Q: What does MS1 give for a neutral Mo-on-Pt antisite in MoCr4Pt (F-43m) (24-atom cell)?
A: The electronic density of states near the Fermi level (within about 0.4 eV) is 0.950 states/eV per atom.

Q: What does DFT (PBEsol) give for tetragonal CaFeNiSi2 (I-4m2)?
A: The average volume per atom is 14.7 A^3/atom.

Task: estimate the DFT (PBEsol) result for the (11-20) surface of La2CoMnO6 (R-3) (10.9 Å film).
Answer: magnetic moment per atom 0.52 μ_B/atom

Task: estimate the DFT (LDA) result for tetragonal Zn3Se2Te(100) surface (I-4m2) (4.1 Å thick layer).
Answer: ionization potential (IP) 5.55 eV

Q: What does hybrid DFT (HSE06) give for trigonal Hf2ZrTiN4(11-20) surface (P3m1) (4.6 Å thick layer) (remark: doubtful: it includes the strain energy of another functional's geometry)?
A: The surface energy is 2.59 J/m².

Q: What does HSEsol give for a neutral Zn-on-Hg antisite in HgZnTe2 (Pna21) (32-atom cell)?
A: The calculated largest spacing between adjacent energy levels near the Fermi level is 0.979 eV and the calculated ε(lowest unoccupied) − ε(highest occupied) is 0.979 eV.

Task: estimate the rev-vdW-DF2 result for a neutral W-on-Mo antisite defect (WMo) in rhombohedral Nb2W3Mo2 (R-3m) (vs. pure elements, 28 atoms/cell) (remark: doubtful: it includes the strain energy of another functional's geometry).
Answer: E_f 0.12 eV

Task: estimate the MS-PBEl result for In2S5 (C2/m).
Answer: average electron effective mass 0.34 m_e

Q: What does SCAN+rVV10 give for neutral interstitial Bi (Bi(i)) in cubic Pd3Bi2S2 (I2_13) (vs. pure elements, 28 atoms/cell) (remark: doubtful: it includes the strain energy of another functional's geometry)?
A: The E_f is 2.85 eV.

Q: What does DFT (PBEsol) give for hexagonal NbB2?
A: The electronic density of states near the Fermi level (within about 0.4 eV) is 0.337 states/eV per atom.

Task: estimate the hybrid DFT (HSE06) result for a slab cut parallel to the (0001) plane of Fe7Ni2 (slab thickness ca. 7 Å, Miller indices {111} in the underlying cubic lattice, Mn substitution at the outermost Fe positions).
Answer: magnetic moment per atom 2.83 μ_B/atom

Q: What does PBEsol+DMFT give for cubic MnGa12(001) surface (Im-3) (3.7 Å thick layer)?
A: The long-time d-shell moment in the paramagnet (maximum over sites) is 3.313 μ_B and the maximum short-time (τ = 0) d-shell moment is 3.499 μ_B.

Q: What does DFT (r2SCAN) give for Si substituting for As (site 4 of 4) in In6GaP3As4 (R3m) (1 in 16)?
A: The length of lattice vector a is 4.205 Å, the lattice parameter c is 72.52 Å, the mean dopant-site bond length (CN = 4) is 2.567 Å and the atomic volume change ΔΩ/Ω0 is -0.137 %.

Task: estimate the optB88-vdW result for a neutral Ni monovacancy (VNi) (5-fold site) in tetragonal Ni4GeSi (P4mm) (vs. pure elements, 24 atoms/cell) (remark: doubtful: it includes the strain energy of another functional's geometry).
Answer: E_f 0.80 eV

Q: What does hybrid DFT (HSE06) give for a neutral Ga monovacancy (VGa) in orthorhombic In2Ga2PAs3 (Fmm2) (32-atom supercell)?
A: The calculated largest spacing between adjacent energy levels near the Fermi level is 0.780 eV and the calculated ε(lowest unoccupied) − ε(highest occupied) is 0.000 eV.

Q: What does DFT (PBEsol) give for rhombohedral Ba4N2HBr(11-20) surface (R-3m) (6.0 Å thick layer)?
A: The ionization potential (IP) is 2.42 eV.

Q: What does hybrid DFT (HSE06) give for tetragonal Zr2TaSi2 (P4/mbm)?
A: The Voigt–Reuss–Hill shear modulus is 121.8 GPa, the VRH Young's modulus is 295.2 GPa, the elastic constant C11 is 352.9 GPa, the elastic constant C12 is 84.00 GPa, the elastic constant C13 is 105.8 GPa and the elastic constant C33 is 251.0 GPa.

Q: What does hybrid DFT (HSE06) give for a neutral Rh-on-Ru antisite defect (RhRu) in tetragonal Ba2RuRhGe2 (P-4m2) (24-atom supercell)?
A: The electronic density of states near the Fermi level (within about 0.4 eV) is 0.465 states/eV per atom.

Q: What does DFT (LDA) give for the (11-20) surface of Sc4InAl (P-6m2) (9.8 Å film)?
A: The vacuum work function is 3.91 eV.

Q: What does hybrid DFT (HSE06) give for neutral interstitial Mg (Mg(i)) in orthorhombic Mg3ZnSn2O8 (Imm2) (28-atom supercell)?
A: The largest host-atom relaxation distance is 2.679 Å.

Task: estimate the GAM result for orthorhombic LaTaO4(110) surface (Cmc2_1) (3.8 Å thick layer).
Answer: E_vac − E_CBM 2.35 eV

Q: What does EV93 give for the (100) surface of Mg3SSe2 (Immm) (7.6 Å film)?
A: The E_vac − E_CBM is 3.06 eV.

Task: estimate the SCAN+rVV10 result for Cu substituting for Pd (12-fold site) in La3Pd5Si (C2/m) (1 in 20).
Answer: electronic density of states near the Fermi level (within about 0.4 eV) 0.473 states/eV per atom

Q: What does r²SCAN+rVV10 give for a Cs atom occupying a Rb lattice site (CsRb) in orthorhombic Rb2CoS2 (Ibam) (1 of 12 replaced) (remark: not the ground state)?
A: The net μ_spin per cell is 18 μ_B and the maximum site-projected spin moment is 2.427 μ_B.